Computed values

OH- and NH-terminated β-Si3N4(0001) (6.0 OH/nm², 6.0 NH/nm²), reaction Ru(cymene)(chd) → Ru(cymene)* + chd (Ru(cymene)(chd) = (1,3-cyclohexadiene)(p-cymene)ruthenium), A = 1.50 nm², P = 10 Pa by transition-state theory on HSE06-D3(BJ)//r2SCAN+rVV10 (remark: r2SCAN+rVV10 missed its lab check on sticking probabilities; a lower path may exist; from a constrained structure, not a true saddle; the slab has a lower form; with estimated vibrations) -> log10 of the net rate per site in s⁻¹, ignoring competing reactions (150 °C) -29.9, log10 of the net rate per site in s⁻¹, ignoring competing reactions (250 °C) -24.5, log10 of the net rate per site in s⁻¹, ignoring competing reactions (350 °C) -20.8, log10 of the net rate per site in s⁻¹, ignoring competing reactions (450 °C) -18.2
reaction Ru(EtCp)* → Ru(cyclo[C(CHCH3)CHCHCHCH])* + H* on Ru/Si-terminated CsCl-type RuSi(110) by harmonic transition-state theory on r2SCAN+rVV10//rev-vdW-DF2 (remark: the same calculation in rev-vdW-DF2 missed its lab check on barriers) -> log10 of the forward rate constant in s⁻¹ (200 °C) 1.7, log10 of the forward rate constant in s⁻¹ (300 °C) 3.6, log10 of the forward rate constant in s⁻¹ (400 °C) 5.0, log10 of the backward rate constant in s⁻¹ (300 °C, per site at unit coverages) 7.9
zinc-blende SiGe, silicon-site zinc (Zn_Si), ordered phase of the alloy, minimum-energy defect configuration at each q by HSE (remark: not checked against measurements) -> transition level above the valence band top at a hydrostatic volume change of -1.5% (0/-1) 0.138 eV, transition level above the valence band top at a hydrostatic volume change of +1.5% (0/-1) 0.144 eV, transition level above the valence band top at -2% biaxial strain in the (001) plane in the most favourable orientation (0/-1) 0.108 eV, transition level above the valence band top at -1% strain under uniaxial stress along [110] in the most favourable orientation (0/-1) 0.053 eV, transition level above the valence band top at +1% strain under uniaxial stress along [110] in the most favourable orientation (0/-1) 0.124 eV
HCl adsorbed on Ge(100)-(2×1), with one Cl on each dimer atom, coverage 0.78 per nm², intact by RPA@PBEsol//r2SCAN+rVV10 (remark: not checked against measurements) -> adsorption energy (negative if bound) -0.12 eV
monoclinic HfO2, fluorine–hydrogen complex (F_O–H_i), 3-fold Hf-coordinated O site, mean distance 2.08 Å, total magnetic moment 1 μB for q = -1 and 0 μB for q = -2, metastable configuration for q = -2 by r²SCAN (remark: one charge is never the lowest (negative U); one charge would lose its carrier to a band; from an extrapolated curve; such barriers missed their lab check, and real ones can be far lower) -> Marcus capture barrier (electron capture at charge -1) 0.32 eV
dissociation of adsorbed SiF3 into adsorbed SiF2 and an adsorbed F atom on Si-terminated IrSi(011) (axes b < a < c) by harmonic transition-state theory on RPBE//rev-vdW-DF2 -> log10 of the forward rate constant in s⁻¹ (200 °C) 9.5, log10 of the forward rate constant in s⁻¹ (300 °C) 10.0, log10 of the forward rate constant in s⁻¹ (400 °C) 10.3, log10 of the backward rate constant in s⁻¹ (300 °C, per site at unit coverages) 5.6
4H-SiC, silicon-site magnesium (Mg_Si), 4H polytype, charge -1, spin 1/2, on the quasi-cubic site of Si, about Cs symmetry, nucleus: C with 3 Si at 1.85 to 1.86 Å and 1 Mg at 2.18 Å, with the most spin by HSE -> principal ¹³C hyperfine value (smallest in size) -2.37 MHz, principal ¹³C hyperfine value (middle in size) -2.92 MHz, principal ¹³C hyperfine value (largest in size) 144 MHz, core-polarization part of the isotropic ¹³C hyperfine coupling -56.7 MHz
aqueous C5H7NO4²⁻, singlet; ligand, in any protonation state: L-glutamate by ωB97M-V/SMD//B3LYP-D4 with no outer waters -> HOMO energy -8.970 eV, LUMO energy (may be a diffuse state) 1.193 eV, continuum solvation energy -866.5 kJ/mol, dipole moment (about the center of mass) 11.01 D
gas-phase dissociative electron attachment e⁻ + WF5(OEt) → WF5 + OEt⁻ by B2GP-PLYP-D3(BJ)//ωB97X-D3(BJ) (remark: not checked against measurements) -> thermochemical threshold energy at 0 K 2.50 eV
isolated Mo adatom on Ta(110) with 25% Ir in the top layer by r2SCAN+rVV10 (remark: the added element's arrangement is assumed) -> distance to the nearest Ir atom (at its lowest site) 2.45 Å, height above the clean surface's outermost atom (at its lowest site) 1.32 Å, Bader charge (at its lowest site) -0.30 e, magnitude of its Hirshfeld spin moment (at its lowest site) 0.00 μB
OH-terminated amorphous SiO2 (4.1 OH nm⁻²), N atom (in C16H41HfN4; bonded to 2 C and Hf; N-C 1.46 Å, N-Hf 2.01 Å) of reacted Hf(NEt2)4 (turned into C16H41HfN4 (with H from the slab, on O)), θ = 0.34 nm⁻² by HSE06 ΔSCF on r2SCAN+rVV10 geometries (remark: its lab check passed, but had no case like this; one small patch, and a learned potential made the glass; the surface is metastable, as it has a lower form; other products may be lower) -> core-level N 1s binding energy (from the vacuum level of the adsorbate-free surface, calibrated to one measured line) 402.88 eV
bare Si(100), with buckled dimers (p(2×2)) versus methylated amorphous SiO2 (a model of SiOCH), with 2.8 Si-CH3 and 1.4 OH per nm², initial uptake of BCl3 with no inhibitor, precursor partial pressure 10 Pa by transition-state theory on r2SCAN+rVV10 (no better than guessing on published processes) (remark: this method missed its lab check on sticking probabilities; first steps on ideal surfaces, not a film's selectivity; one patch of a glass that a learned potential made; the limits are for a further step that takes 1 s or no time; the slab may have a lower form; this approach missed its lab check on selectivity; uptake on bare Si may be too high) -> lower limit of log10 of the uptake rate on bare Si over that on SiOCH (500 °C) 3.3, lower limit of log10 of the uptake rate on bare Si over that on SiOCH (600 °C) 1.5, upper limit of log10 of the uptake rate on bare Si over that on SiOCH (500 °C) 4.7, upper limit of log10 of the uptake rate on bare Si over that on SiOCH (600 °C) 4.5